compound & symmetry & system & method & remark & vacuum work function [eV] \\
\hline
Sc3C & R-3m & (11-20) surface, 8.2 Å film & DFT (PBEsol) & - & 3.15 \\
AlPd$_{2}$Sr & P6$_{3}$/mmc, hexagonal & (10$\bar{1}$0) face, thickness t = 7.5 Å & GAM & - & 3.26 \\
AlGa$_{2}$Mn$_{3}$ & Cmmm, orthorhombic & (100) face, thickness t = 5.7 Å & HISS & - & 4.36 \\
AlCuIrRu & P4mm, tetragonal & (110) face, thickness t = 4.0 Å & HISS+SOC & - & 4.82 \\
FrTe$_{2}$V & C2/c, monoclinic & (001) face, thickness t = 8.5 Å & DFT (PBEsol) & - & 3.86 \\
GeInLa$_{2}$ & Amm2, orthorhombic & (010) face, thickness t = 9.2 Å & hybrid DFT (HSE06) & - & 3.06 \\
Ni$_{3}$Ti$_{2}$ & Cmcm, orthorhombic & (001) face, thickness t = 8.5 Å & DFT (PBEsol) & - & 4.37 \\
NiAs-type titanium monosulfide & - & (11$\bar{2}$0) face, thickness t = 14.4 Å & hybrid DFT (HSE06) & - & 3.58 \\
Hf2Ir & I4/mmm & (001) surface, 5.2 Å film & DFT (PBEsol) & doubtful & 3.70 \\
AgHf & P4/nmm, tetragonal & (001) face, thickness t = 6.5 Å & GAM & - & 3.78 \\
ordered Hf$_{0.8}$Zr$_{0.2}$S$_{0.2}$Te$_{1.8}$ & - & neutral vacancy on the Te sublattice (site 4 of 9) in a sheet, 30-atom supercell & GAM & doubtful & 4.41 \\
N$_{3}$Sc$_{2}$Zr & - & (001)-oriented slab, slab thickness ca. 10 Å, Miller indices {110} in the underlying cubic lattice, Y substitution at the outermost Sc positions & hybrid DFT (HSE06) & - & 3.00 \\